DFT results

At the r²SCAN level, tetragonal MgNaPd$_2$Sb$_2$ (space group P-4m2) shows a density of 6.51 g cm⁻³, a ΔE vs. competing phases of 93 meV/atom, an E$_{coh}$ of 3.20 eV per atom and a density of states at the Fermi energy of 0.50 per eV per atom.
At the r2SCAN+rVV10 level, hexagonal InPdZr (space group P-62m) shows a density of 9.00 g cm⁻³, a ΔE vs. competing phases of -23 meV/atom, an E$_{coh}$ of 5.04 eV per atom and a density of states at the Fermi energy of 0.48 per eV per atom.
At the r²SCAN level, Sc2TcAg2 (space group I4/mmm) shows a density of 7.43 g cm⁻³, a ΔE vs. competing phases of 27 meV/atom, an E$_{coh}$ of 4.28 eV per atom and a density of states at the Fermi energy of 0.61 per eV per atom.
At the r2SCAN+rVV10 level, rhombohedral In$_2$SeTe$_2$ (space group R3m) shows a density of 5.82 g cm⁻³ and an E$_{coh}$ of 3.09 eV per atom.
According to r²SCAN, cubic HfLiPd$_2$ (space group Fm-3m) has a density of 10.36 g cm⁻³, a ΔE vs. competing phases of 41 meV/atom, an E$_{coh}$ of 4.64 eV per atom and a density of states at the Fermi energy of 0.60 per eV per atom.
According to GGA-PBEsol, tetragonal GeNbSb (space group P4/nmm) has a density of 8.51 g cm⁻³ and a density of states at the Fermi energy of 0.26 per eV per atom.
At the r²SCAN level, orthorhombic C$_2$RhTh (space group Amm2) shows a density of 10.25 g cm⁻³, a ΔE vs. competing phases of 120 meV/atom, an E$_{coh}$ of 7.03 eV per atom and a density of states at the Fermi energy of 0.44 per eV per atom.
At the r²SCAN level, rhombohedral Li$_4$Na (space group R-3m) shows a density of 0.69 g cm⁻³, a ΔE vs. competing phases of 35 meV/atom, an E$_{coh}$ of 1.44 eV per atom and a density of states at the Fermi energy of 0.45 per eV per atom.
According to r2SCAN+rVV10, monoclinic cesium metaphosphate (space group P2$_1$/c) has a density of 3.90 g cm⁻³ and an E$_{coh}$ of 5.07 eV per atom.
According to r2SCAN+D4, HfSeS2 (space group P21/m) has a density of 6.21 g cm⁻³ and a ΔE vs. competing phases of 24 meV/atom.
At the r2SCAN+rVV10 level, Ruddlesden-Popper MoO$_4$Sr$_2$ shows a density of 5.66 g cm⁻³, a ΔE vs. competing phases of -6 meV/atom, an E$_{coh}$ of 5.85 eV per atom and a density of states at the Fermi energy of 0.14 per eV per atom.
According to r2SCAN+rVV10, cubic BaMg$_2$ (space group Fd-3m) has a density of 3.04 g cm⁻³, an E$_{coh}$ of 2.04 eV per atom and a density of states at the Fermi energy of 1.249 per eV per atom.
According to GGA-PBEsol, hexagonal B$_2$LaPd$_7$ (space group P-6m2) has a density of 8.41 g cm⁻³ and a density of states at the Fermi energy of 0.43 per eV per atom.
According to r²SCAN, tetragonal S$_4$Si (space group I-42d) has a density of 1.91 g cm⁻³, a ΔE vs. competing phases of 145 meV/atom and an E$_{coh}$ of 3.61 eV per atom.
At the r²SCAN level, trigonal Bi$_3$Se$_4$Te$_2$Tl$_3$ (space group P-3m1) shows a density of 7.86 g cm⁻³, a ΔE vs. competing phases of 9 meV/atom and an E$_{coh}$ of 2.76 eV per atom.
At the r²SCAN level, K3CuW2O8 (space group P-1) shows a density of 4.65 g cm⁻³, a ΔE vs. competing phases of 74 meV/atom and an E$_{coh}$ of 5.32 eV per atom.
In experiments on AgBiO3 (R-3), the density is 8.18 g/cm³ (ilmenite-type, 296 K, from unit cell, neutron powder diffraction). At the r²SCAN level, ilmenite-type silver bismuthate shows a density of 8.23 g cm⁻³, a ΔE vs. competing phases of 61 meV/atom, an E$_{coh}$ of 3.40 eV per atom and a density of states at the Fermi energy of 0.15 per eV per atom.
According to r2SCAN+rVV10, tetragonal ClCsF$_2$Pb (space group I4mm) has a density of 5.82 g cm⁻³, a ΔE vs. competing phases of 32 meV/atom and an E$_{coh}$ of 3.85 eV per atom.
At the r2SCAN+rVV10 level, rhombohedral Br$_3$Li$_2$Pr (space group R3m) shows a density of 4.81 g cm⁻³, a ΔE vs. competing phases of 32 meV/atom and a density of states at the Fermi energy of 0.07 per eV per atom.
According to r²SCAN, trigonal Ru$_5$Sb$_2$Ti$_4$ (space group P3m1) has a density of 8.89 g cm⁻³, a ΔE vs. competing phases of 0 meV/atom and an E$_{coh}$ of 5.74 eV per atom.
At the r²SCAN level, hexagonal AuGaMg (space group P-62m) shows a density of 9.11 g cm⁻³, a ΔE vs. competing phases of -34 meV/atom, an E$_{coh}$ of 3.10 eV per atom and a density of states at the Fermi energy of 0.27 per eV per atom.
According to r²SCAN, triclinic BF$_6$HgLi (space group P1) has a density of 4.55 g cm⁻³ and an E$_{coh}$ of 4.10 eV per atom.
According to r2SCAN+rVV10, trigonal Au$_3$Cs$_2$Zn$_3$ (space group P3m1) has a density of 7.67 g cm⁻³, a ΔE vs. competing phases of 31 meV/atom, an E$_{coh}$ of 2.48 eV per atom and a density of states at the Fermi energy of 0.31 per eV per atom.
According to r2SCAN+rVV10, trigonal BrCl$_2$CsHg (space group P3$_2$21) has a density of 4.93 g cm⁻³, a ΔE vs. competing phases of 8 meV/atom and an E$_{coh}$ of 2.51 eV per atom.
According to GGA-PBEsol, ThBeGe (space group I41md) has a density of 9.09 g cm⁻³ and a density of states at the Fermi energy of 0.07 per eV per atom.
At the r2SCAN+rVV10 level, monoclinic ClISi (space group P2$_1$/m) shows a density of 3.25 g cm⁻³, a ΔE vs. competing phases of 63 meV/atom and an E$_{coh}$ of 3.26 eV per atom.
According to GGA-PBE, delafossite copper tantalum nitride has a density of 8.99 g cm⁻³, a ΔE vs. competing phases of 164 meV/atom and an E$_{coh}$ of 6.08 eV per atom.
According to r²SCAN, hexagonal CCsFHgO$_3$ (space group P-6) has a density of 5.69 g cm⁻³, a ΔE vs. competing phases of -50 meV/atom and an E$_{coh}$ of 4.20 eV per atom.
At the r²SCAN level, Ti2DyKO6 (space group Pmc2_1, No. 26) shows a density of 5.66 g cm⁻³ and a ΔE vs. competing phases of 7 meV/atom.
At the r2SCAN+rVV10 level, VO2(OH) (space group C2) shows a density of 3.26 g cm⁻³, a ΔE vs. competing phases of 78 meV/atom and an E$_{coh}$ of 5.16 eV per atom.
At the r2SCAN+rVV10 level, trigonal Na$_2$PbSe$_2$ (space group P-3m1) shows a density of 5.08 g cm⁻³, a ΔE vs. competing phases of 34 meV/atom and an E$_{coh}$ of 3.14 eV per atom.
At the r²SCAN level, Na2ThTi3O9 (space group Pnma) shows a density of 5.52 g cm⁻³, a ΔE vs. competing phases of 9 meV/atom and an E$_{coh}$ of 6.43 eV per atom.